Simulation summary

ilmenite TiCdO3 (space group R-3, No. 148) | r²SCANh, of the electrons alone, at long wavelengths | birefringence Δn: 0.153 | refractive index (RI): 2.204
Ba5Sb2O2 (space group Cc) | r²SCAN+rVV10 | orientation-averaged dn/dp: 14.74 10⁻³ per GPa | stress-optical constant C_max: 23.27 per TPa | max. AOFM for longitudinal acoustic waves: 21.27 10⁻¹⁵ s³/kg | largest Brillouin scattering figure of merit n⁷p²/ρv: 602 10⁻⁹ m² s/kg
SnGaCuS4 (space group I-4, No. 82) | r²SCAN+rVV10 | compression modulus: 48 GPa
AlCd2AgS4 (space group Pmn21, No. 31), temperature: 300 | r²SCAN | largest principal value of the r2SCAN BTE lattice thermal conductivity tensor at 300 K: 1.91 W/(m·K) | average LTC at 300 K excluding isotope scattering, from r2SCAN Boltzmann transport calculations: 1.80 W/(m·K) | fractional four-phonon contribution to the inverse lifetime of heat-carrying phonons at 300 K from Boltzmann transport theory at the r2SCAN level: 24.8 % | mean free path above which phonons carry half of the heat at 300 K (Boltzmann transport, r²SCAN): 95.1 nm | lattice thermal conductivity along the a axis at 300 K from the Boltzmann transport equation with r2SCAN: 1.91 W/(m·K) | r2SCAN lattice thermal conductivity κL in the b direction at 300 K from the phonon Boltzmann equation: 1.59 W/(m·K)
CdMg2S3 (space group Cc, No. 9), temperature: 300 | HSE | lattice contribution to the thermal conductivity at 300 K, maximum over all directions (Boltzmann transport, HSE06): 9.47 W/(m·K) | average isotopically pure lattice thermal conductivity at 300 K (BTE, HSE06): 8.61 W/(m·K) | 4-phonon scattering normalised by total scattering for heat-transporting modes at 300 K (phonon Boltzmann equation, HSE06 hybrid DFT): 10.0 % | phonon mean-free-path at a normalised accumulated thermal conductivity of 0.5 at 300 K (Peierls–Boltzmann equation, HSE06): 218.9 nm | κL along a at 300 K (HSE06, BTE): 8.83 W/(m·K) | lattice thermal conductivity κb at 300 K from HSE06 BTE calculations: 7.57 W/(m·K)
NiNb2Si2 (space group P4/mbm, No. 127) | r²SCAN | compression modulus: 203 GPa
BaSrZrSnO6 (space group F-43m) | DD-r²SCANH with spin-orbit coupling | offset of the lowest direct gap above the band gap computed with DD-r²SCANH: 0.00 eV
GeSi3 (space group P-4m2), (110) surface | r²SCAN | specific surface energy: 1.6 J/m²
Cu2CdCl4 (space group I-42m), temperature: 900, bands: hse06, carriers: electrons, doping: 19 | AMSET without the carriers' screening of phonons (r²SCAN's bands fitted to HSE06's, with spin-orbit coupling) | AMSET thermopower at n = 10¹⁹ cm⁻³ and T = 900 K: -327 μV K⁻¹ | peak n-type thermoelectric power factor S²σ at 900 K from AMSET: 2.4 μW/(cm K²) | maximum n-type power factor along the best axis at 900 K (AMSET): 2.5 μW/(cm K²) | n-type power factor anisotropy at 900 K (AMSET, best-axis peak over worst-axis value at the same doping): 1.1 | ZT at optimal n-type doping (T = 900 K, assumed κL): 0.18
BeCu2GeTe4 (space group I-4, No. 82) | r²SCAN with independent particles and HSE06's gap, at long wavelengths | long-wavelength birefringence in the independent-particle approximation: 0.029 | n(0) (IPA): 3.37
Sr3P2 (space group I-42d) | HSE | calculated VBM–CBM gap: 0.7 eV
V3Sr2O9 (space group Cc, No. 9), gap: HSE06, wavelength: 193, period: 100, width: 30, height: 127 | Meep, on r²SCAN+U with the gap of HSE06 | extinction ratio of the wire-grid polariser at a wavelength of 193 nm: 41.7 dB | wire-grid transmittance T at λ = 193 nm: 34 %